the reaction Ru(Me-amd)2(CO)2* + H* → Ru(Me-amd)(CO)2* + HMe-amd* on Ru(0001) (HMe-amd: N,N'-dimethylacetamidine, Me-amd: N,N'-dimethylacetamidinate) was studied in rev-vdW-DF2 (remark: the saddle is only one stage's, and another may be higher; DFT didn't follow the whole path), where its Ru-N separation at the saddle point for the dissociating bond equals 2.22 angstrom, its N–H distance in the transition state, forming bond equals 1.54 angstrom, its TS imaginary mode frequency with a frozen slab (absolute value) equals 965 cm^-1, its Bader charge on the adsorbate in the transition state (net) equals -1.01 e and its zero-point energy correction to the forward activation energy equals -0.11 eV.